Computed values

Formula & Space group & Functional & Result \\
\hline
In$_{2}$CrCl$_{2}$F$_{2}$ & P-1 & r2SCAN+U+rVV10 & electron effective mass m* (in-plane) 0.81 m0; DOS effective mass m$_{d}$* of the conduction band 1.4 m0; effective density of states for electrons at room temperature 4.1e+19 cm⁻³; spacing of the two lowest conduction bands in the spin channel of the CBM 0.32 eV; hole mass 16 m0; in-plane hole effective mass 12 m0 \\
NaCu$_{4}$Sb$_{2}$ & R-3m & r²SCAN & minimum Cu–Cu interatomic distance 2.52 Å; Cu–Sb nearest-neighbor distance 2.58 Å; Na–Sb nearest-neighbor distance 3.27 Å \\
Li$_{3}$Ni$_{2}$F$_{7}$ & Cmc2$_{1}$ & HSE & calculated energy gap 6.4 eV \\
Ba$_{8}$PtN$_{2}$ & C2/c & r2SCAN+rVV10 & formation enthalpy -0.5 eV/atom \\